{"compound": "atomistic model 2 of SiO2 on the (001) surface of silicon", "system": "Si atom (bonded to 1 H at 1.55 Å, 1 O at 1.73 Å and 3 Si at 2.40 to 2.52 Å; bonded to the added H; 2.0 Å into the Si from the interface) at interstitial H (charge -1; 2.5 Å into the Si from the interface) in a stack", "method": "r2SCAN ΔSCF on HSE06 geometries", "remark": "atoms' shifts narrowly missed their lab check; one small model of the interface; the frozen core made Si's shifts 12% too large in test molecules", "Si 2p CLS vs. the average BE inside defect-free Si [eV]": 0.36}